Computed values

1. HfZrSi2O8 in I-4: HSE06@PBE calculated minimum direct energy gap 6.609 eV
2. MgIn2O4 in I4/mmm: PBE atomic volume 12 A^3/atom
3. Hf2N2O in P2: SevenNet-l3i5+D3(BJ) (machine-learned potential) E_f -2.3 eV/atom
4. SnSi5Ge6 in Pm, +1.8% shear strain between [010] and [100]: GFN1-xTB (tight binding) elastic strain energy 0.887 meV/atom, τ_shear 0.659 GPa
5. NbW2Si6 in C222, +2% uniaxial strain along [100]: PBEsol longest Si–X distance (X = first-shell neighbor) 2.777 angstrom, mean transverse strain ε_trans -0.331 %
6. rutile SnO2 in P42/mnm: PBEsol0 calculated energy gap 3.0 eV [measured: band gap = 3.7 eV (rutile)]
7. cubic SrTiO3, -4.5% biaxial strain in the (111) plane, other dimensions held: GW (G₀W₀@PBEsol) calculated minimum direct energy gap 3.715 eV [measured: unstrained SrTiO3 (Pm-3m): smallest direct gap = 3.74 eV (photoelectrolysis quantum efficiency)]
8. K2CuSb in Cmcm, +1% biaxial strain in the (001) plane: TASK electron effective mass 0.48 m0